Computed values

CuSiO3 in C2/c
functional: rev-vdW-DF2
density: 4.43 g/cm³
energy above competing phases: 119 meV/atom

TlLaSe2 in P6_3/mmc
functional: HSEsol
net magnetic moment: 0.00 μB per atom

NaBeAs in P4/nmm
functional: HSE06, on the structure from r2SCAN+rVV10
electronic permittivity in HSE06: 7.32

UNiSi2 in Cmcm
functional: r2SCAN meta-GGA
largest atomic moment: 2.25 μB
magnetisation: 0.00 T
size of the spin polarisation at Fermi level: 0.0 %
lead of parallel spins over the best other order: -49 meV per magnetic atom
measured: saturation moment per atom = 0.28 μB (CeNiSi2 type)

ZnMn2O3 in Imm2
functional: r2SCAN meta-GGA
formation energy: -1.80 eV per atom

NaAlSi3O8 in P-4
functional: r2SCAN meta-GGA
formation energy: -2.98 eV per atom
measured: NaAlSi3O8 (albite, P-1): formation enthalpy = -3931.6 kJ/mol (298.15 K)

Nb2NiOs5 in P4/mmm
functional: r2SCAN meta-GGA
volume: 14.5 Å³ per atom

SrLaTiO4 in Cmcm
functional: r2SCAN meta-GGA
largest atomic moment: 0.52 μB
magnetisation: 0.00 T
size of the spin polarisation at Fermi level: 0.0 %
lead of parallel spins over the best other order: -6 meV per magnetic atom

CsTl2F7 in I4/mmm
functional: r2SCAN meta-GGA
formation energy: -2.16 eV per atom

Ba2Fe2O5 in C2
functional: r2SCAN+rVV10
formation energy: -2.36 eV per atom

BaF2 in P-62m
functional: HSE06 hybrid DFT
formation energy: -4.00 eV per atom
measured: BaF2 (Fm-3m): formation enthalpy = -1207.1 kJ/mol, or -4.1703 eV/atom (298 K)

Co3As2O6 in I-43m, element: Co
functional: PBEsol+U+V (U and V by linear response)
band gap by PBEsol+U+V: 3.30 eV

ordered Rb0.5Na0.5BeF3 in P-1
functional: r2SCAN meta-GGA
volume: 14.4 Å³ per atom

Co9H in R-3m
functional: r2SCAN meta-GGA
volume: 9.9 Å³ per atom

Ge3As2 in C2/m
functional: r2SCAN meta-GGA
calculated least direct gap: 1.32 eV

BaLa2O4 in R-3m
functional: r2SCAN+rVV10
net magnetic moment: 0.00 μB per atom